DFT results

compound & symmetry & method & remark & imaginary part of the refractive index at 589 nm \\
\hline
V$_2$CuSi$_2$ & #127 & DFT (PBEsol) & doubtful: two programs disagree under PBEsol & 2.785 \\